DFT results

According to DFT-r2SCAN, Cs2ThU3O12 (space group Fmmm) has a density of 7.22 g/cm³ and a cohesive energy of 6.37 eV/atom.
At the DFT-r2SCAN level, CaRhB (space group No. 194) shows a density of 5.14 g/cm³, an energy above competing phases of 83 meV/atom, a cohesive energy of 5.07 eV/atom and a states at Fermi level of 0.40 per eV per atom.
According to DFT-r2SCAN, CaMnSi (space group No. 129) has a density of 3.29 g/cm³ and a cohesive energy of 3.85 eV/atom.
At the DFT-r2SCAN level, CaV$_2$F$_6$ (space group No. 70) shows a density of 3.51 g/cm³, an energy above competing phases of 34 meV/atom and a cohesive energy of 5.26 eV/atom.
According to DFT-r2SCAN, Ti$_3$BN (space group No. 63) has a density of 4.82 g/cm³, an energy above competing phases of 55 meV/atom, a cohesive energy of 6.18 eV/atom and a states at Fermi level of 0.39 per eV per atom.
According to DFT-r2SCAN, BN (space group P63mc) has a density of 1.83 g/cm³ and a cohesive energy of 6.64 eV/atom. In experiments on BN (cubic (zincblende), F-43m), the density is 3.5 g/cm³ (X-ray lattice constant). In experiments on BN (cubic, F-43m), the cohesive energy is 309 kcal/mol (four-coordinate structure).
According to DFT-r2SCAN, MnCo$_2$As (space group No. 63) has a density of 8.04 g/cm³, an energy above competing phases of 154 meV/atom, a cohesive energy of 3.98 eV/atom and a states at Fermi level of 0.35 per eV per atom.
According to r2SCAN+rVV10, RbAlSb$_2$ (space group No. 4) has a density of 4.20 g/cm³ and a cohesive energy of 2.96 eV/atom.
According to DFT-r2SCAN, MnCoP$_2$ (space group No. 26) has a density of 6.25 g/cm³, an energy above competing phases of 55 meV/atom, a cohesive energy of 4.21 eV/atom and a states at Fermi level of 0.41 per eV per atom.
At the DFT-r2SCAN level, ScNi$_2$B$_2$C (space group No. 139) shows a density of 5.43 g/cm³, an energy above competing phases of -13 meV/atom, a cohesive energy of 6.09 eV/atom and a states at Fermi level of 0.54 per eV per atom.
According to DFT-r2SCAN, BaPd$_5$Ge$_3$ (space group No. 63) has a density of 8.71 g/cm³, an energy above competing phases of -23 meV/atom, a cohesive energy of 4.45 eV/atom and a states at Fermi level of 0.40 per eV per atom.
According to r2SCAN+U, Li$_3$Co$_2$Fe$_2$O$_8$ (space group No. 12) has a density of 4.89 g/cm³ and an energy above competing phases of 116 meV/atom.
According to DFT-r2SCAN, KIF$_6$ (space group No. 148) has a density of 3.72 g/cm³ and a cohesive energy of 2.94 eV/atom.
According to r2SCAN+rVV10, BiMoBO6 (space group P21) has a density of 6.03 g/cm³, an energy above competing phases of 38 meV/atom and a cohesive energy of 5.61 eV/atom.
At the DFT-PBE level, CsB2F7 (space group P1) shows a density of 2.00 g/cm³ and a cohesive energy of 5.08 eV/atom.
According to DFT-r2SCAN, NbRuSi (space group No. 46) has a density of 8.40 g/cm³, an energy above competing phases of 20 meV/atom, a cohesive energy of 6.51 eV/atom and a states at Fermi level of 0.63 per eV per atom.